formula; case; functional; remark; result
hydrogen-passivated Si(100)-2×1 surface with one hydrogen atom on each dimer atom; "etch step F2(g) → F (on a further Si) + F (on the site's own Si), with the surface's Si-Si (the named bond) parted (the first reaction of F2 near the Si-Si back bond of (*O)(*Si)(*SiH)SiH; O inserted in one of its back bonds), 1.18 nm² surface cell"; r2SCAN+rVV10; "this method missed its lab check on barriers; another bond may react more easily; no saddle was found"; reaction barrier relative to the initial structure of the pathway 0.00 eV
amorphous SiO2 with 4.1 OH per nm²; reaction OH* + PhCOOH → C7H5O2* + H2O (PhCOOH = benzoic acid), 1.45 nm² cell; r2SCAN+rVV10; "this method missed its lab check on barriers; an unconfirmed saddle; one patch of a glass that a learned potential made; the slab has a lower form"; "reaction barrier from the adsorbed state 1.14 eV; ΔE‡ relative to the separated reactants -0.32 eV"